DFT results

crystal  symmetry  functional  V/N [A^3/atom]
Sr2FeAlO6  No. 225  r2SCAN+U  10.8